Computed values

PBEsol run on rhombohedral Y8C3Se4O (R-3m), neutral selenium vacancy defect (site 2 of 2), vs. pure elements, 32 atoms/cell finished: formation energy = 4.1 eV
r2SCAN run on orthorhombic CoCrFeO4 (Imma), neutral hydrogen at an interstitial site, vs. pure elements, 28 atoms/cell (remark: not the ground state) finished: formation energy = 0.5 eV
HSE06 run on monoclinic Zr2Ti5NiSi8 (Pm), neutral silicon vacancy defect (site 1 of 8), vs. pure elements, 32 atoms/cell (remark: doubtful: it includes the strain energy of another functional's geometry) finished: formation energy = 1.8 eV
LDA run on AsSeCl, neutral arsenic-on-selenium antisite in a sheet, vs. pure elements, 36 atoms/cell (remark: doubtful: it includes the strain energy of another functional's geometry) finished: formation energy = 1.2 eV
PET-OMat-S (machine-learned potential) run on TlZnCl3 (Cc), neutral Cl vacancy (site 2 of 3), 30-atom cell, from the pure elements finished: formation energy = 3.4 eV
HSE06 run on trigonal CaScPt2Ga2 (P-3m1), neutral platinum-on-gallium antisite, vs. pure elements, 36 atoms/cell (remark: doubtful: it includes the strain energy of another functional's geometry) finished: formation energy = 0.4 eV
MACE-MPA-0 (machine-learned potential) run on Ba2Pd6BSb (C2/m), neutral B-on-Pd antisite, 30-atom cell, from the pure elements finished: formation energy = 1.5 eV
SevenNet-0 (machine-learned potential) run on tetragonal Pd6ZnBi (P4/mmm), neutral zinc-on-bismuth antisite, vs. pure elements, 32 atoms/cell finished: formation energy = -0.3 eV
r2SCAN run on Y2Ir3PdGa4 (P-4m2), neutral Ga vacancy (site 1 of 3), 30-atom cell, from the pure elements finished: formation energy = 1.6 eV
OFR2 run on tetragonal TiAu2Sn (P4/mmm), neutral tin-on-gold antisite, vs. pure elements, 32 atoms/cell (remark: doubtful: it includes the strain energy of another functional's geometry) finished: formation energy = 0.1 eV
MACE-MPA-0 (machine-learned potential) run on hexagonal IrCu3 (P63/mmc), neutral iridium vacancy defect, 24-site supercell, μ_Cu at the Cu-rich limit finished: formation energy = 0.8 eV
r2SCAN+SOC run on rhombohedral Ca4RhAu3 (R-3m), neutral gold vacancy defect (8-fold site), vs. pure elements, 32 atoms/cell (remark: doubtful) finished: formation energy = 1.2 eV